the reaction Mo(Cp)* → Mo* + (Cp)* on Mo(110) precovered with 10.7 O per nm² (1.12 nm² of surface per periodic cell) was studied in rev-vdW-DF2 (remark: the layer has a lower arrangement that the search missed; the saddle has no imaginary mode on a rigid slab; the layer rearranges into a higher form than its reference, and a lower one may exist; DFT didn't follow the whole path), where its TS Mo···C distance (bond cleavage) equals 2.58 angstrom, its Q_ads^TS (Bader, net) equals 0.41 e and its ΔZPE‡ (forward) equals -0.10 eV.